{"formula": "PdSb2O4", "sg": "P4/ncc, tetragonal", "xc": "r2SCAN", "ε1 at 633 nm": 7.1, "absorptive part ε2 of the complex permittivity for 633 nm light": 1.0}
{"formula": "La2Pd2Pb", "sg": "P4/mbm", "xc": "r2SCAN", "ε1 at 633 nm": 0.16, "absorptive part ε2 of the complex permittivity for 633 nm light": 14}
{"formula": "Ti6NbRu5", "sg": "Immm, orthorhombic", "xc": "r2SCAN", "ε1 at 633 nm": 8.2, "absorptive part ε2 of the complex permittivity for 633 nm light": 40}
{"formula": "WPd5Cu4", "sg": "P4/mmm, tetragonal", "xc": "r2SCAN", "ε1 at 633 nm": -6.7, "absorptive part ε2 of the complex permittivity for 633 nm light": 21}
{"formula": "ScHfNiPt", "sg": "F-43m, cubic", "xc": "r2SCAN", "ε1 at 633 nm": -0.27, "absorptive part ε2 of the complex permittivity for 633 nm light": 8.9}
{"formula": "MgAg2Ge", "sg": "P4/mmm, tetragonal", "xc": "r2SCAN", "ε1 at 633 nm": -7.9, "absorptive part ε2 of the complex permittivity for 633 nm light": 19}
{"formula": "Ta6NbMo5", "sg": "Cmmm, orthorhombic", "xc": "r2SCAN", "ε1 at 633 nm": -2.8, "absorptive part ε2 of the complex permittivity for 633 nm light": 16}
{"formula": "ScMgRh4In2", "sg": "P4/mmm", "xc": "r2SCAN", "ε1 at 633 nm": -1.3, "absorptive part ε2 of the complex permittivity for 633 nm light": 21}
{"formula": "LiLaPdGe2", "sg": "I-4m2", "xc": "r2SCAN", "ε1 at 633 nm": 0.85, "absorptive part ε2 of the complex permittivity for 633 nm light": 13}
{"formula": "CrAl7", "sg": "Fm-3m", "xc": "r2SCAN", "ε1 at 633 nm": -24, "absorptive part ε2 of the complex permittivity for 633 nm light": 44}
{"formula": "La2Pd4AgAl3", "sg": "P-4m2, tetragonal", "xc": "r2SCAN", "ε1 at 633 nm": -7.5, "absorptive part ε2 of the complex permittivity for 633 nm light": 12}
{"formula": "Sc4NiIr2Zn", "sg": "R-3m, rhombohedral", "xc": "r2SCAN", "ε1 at 633 nm": -1.5, "absorptive part ε2 of the complex permittivity for 633 nm light": 9.1}